Relaxed structures from a DFT study of the gas-phase insertion CoCl2 + SiCl2 → Co(SiCl3)Cl

They can include metastable forms and fragments. Learned potentials proposed many of the starting structures.

A free molecule (4 Cl, 1 Co and 1 Si atoms, quartet), relaxed in ωB97X-D3(BJ):
6
pbc="F F F"
Co 0.374 1.411 0.693
Cl 0.878 3.275 1.609
Cl -1.512 -1.746 0.8
Si -0.179 -0.669 -0.329
Cl 1.471 -1.859 -0.595
Cl -1.033 -0.411 -2.178

A free molecule (4 Cl, 1 Co and 1 Si atoms, doublet), relaxed in ωB97X-D3(BJ):
6
pbc="F F F"
Co 0.317 -0.38 1.409
Cl 0.174 1.152 2.828
Cl -1.971 0.145 -1.441
Si -0.129 0.107 -0.614
Cl 0.447 -1.957 -0.252
Cl 1.162 0.934 -1.93

The reactants' complex (4 Cl, 1 Co and 1 Si atoms, quartet), relaxed in ωB97X-D3(BJ):
6
pbc="F F F"
Co -0.349 0.805 -0.18
Cl -1.177 2.719 -0.607
Cl 1.747 0.211 0.815
Cl 0.181 -1.016 -1.641
Si 0.762 -1.759 0.393
Cl -1.164 -0.959 1.219
